As measured, Fe0.5Ni0.5 (alloy, Fm-3m) has an ordered moment of 2.6 μB (for Fe, neutron diffraction and magnetometry). With PBEsol, we obtain for cubic NiFe [Pm-3m] a N(E) within ~0.2 eV of E_F of 1.595 states/eV per atom, an avg. Fermi velocity v_F of 2.633 10⁵ m/s, a degree of spin polarisation around E_F of -79.02 % and a maximum spin magnetic moment on a single atom of 2.725 μ_B. Calculations on orthorhombic Al₄Cu₃CoTa₄ [Amm2] (at a pressure of 15 GPa) with r2SCAN yield a V/N of 13.3 Å³/atom. With HSE06, we obtain for hexagonal bismuth fluoride [P6₃/mmc] (at a pressure of 7.5 GPa) a calculated lowest direct band-gap energy E_dir of 7.007 eV and a median ħω of optical transitions of 9.867 eV. Calculations on TiMoCo6 [P4/mmm] (P4/mmm order with 67% unlike pairs) with RPA@r2SCAN yield an E − E(Fm-3m ordering) of 4.811 meV atom⁻¹. With r2SCAN, we obtain for orthorhombic SnBi₂O₅ [Cmc2₁] a mass density of 8.061 g cm⁻³, a mean nearest-neighbour distance of 2.056 Å, a unit-cell edge length a of 16.61 Å, a b-axis length of 5.577 Å, a lattice constant c of 5.484 Å and a Sn-site bond length averaged over the 4 nearest neighbours of 1.965 Å. With r2SCAN+SOC, we obtain for orthorhombic TaCuLi₂Se₂S₂ [Fmm2] an electron effective mass of 0.58 m₀. Calculations on C5H6N2Se4 [P-1] (at 6 GPa) with r2SCAN+D3(BJ) yield a N(E) within ~0.4 eV of E_F of 0.067 states/eV per atom. With HSE06, we obtain for monoclinic Au₂Ag₃Pd₅Mg₂ [Cm] a calculated bandgap energy of 0.00 eV. Calculations on orthorhombic MnMg₃O₄ [Cmmm] (at the lattice parameters of Mg₃CuO₄) with r2SCAN yield a maximum spin magnetic moment on a single atom of 4.268 μ_B. With HSE06, we obtain for hexagonal Bi₃Au₂ [P6₃/mmc] a formation enthalpy of -0.01 eV/atom. With LDA, we obtain for SrGa2As2 [R-3m] a formation enthalpy of -0.71 eV/atom. Calculations on monoclinic NbTe₃ [P2₁/m] with r2SCAN+D3(BJ) yield a calculated bandgap energy of 0.00 eV.